DFT results

With optB88-vdW//rev-vdW-DF2, we obtain for the reaction Ru(PhEt)(chd)* → Ru(cyclo[CH2CHCHCHCHCH])(PhEt)* + H* on Ru(0001) precovered with 7.5 NH per nm² (1.59 nm² cell, PhEt: ethylbenzene, chd: 1,3-cyclohexadiene) (remark: the same calculation in rev-vdW-DF2 missed its lab check on clean surfaces' barriers; any barrier to entering the layer is left out) a TS energy vs. gas-phase reactant of -0.28 eV.
Calculations on the reaction CO* → C* + O* on Mo(110) precovered with 10.7 O per nm² (1.12 nm² cell) with optB88-vdW//rev-vdW-DF2 (remark: the same calculation in rev-vdW-DF2 missed its lab check on clean surfaces' barriers; the layer has a lower arrangement that the search missed; the layer rearranges into a higher form than its reference, and a lower one may exist; any barrier to entering the layer is left out) yield a TS energy vs. gas-phase reactant of -0.37 eV.